Computed values

| Compound | Symmetry | Case | Functional | Remark | Smallest-magnitude principal component of A(³³S) [MHz] | ³³S A-tensor eigenvalue with the middle absolute value [MHz] | Largest-magnitude principal value of the ³³S hyperfine tensor [MHz] |
|---|---|---|---|---|---|---|---|
| BN | F-43m | nearest-neighbor S_N–H_i pair, charge +1, spin 1/2, about Cs symmetry, nucleus: S with 4 B at 1.72 to 1.80 Å, part of the defect, 1.72 Å from the atom with the most spin | HSE06 | this charge is never the stable one; the isotropic part lacks core polarization | -13.1 | -14.2 | -17.4 |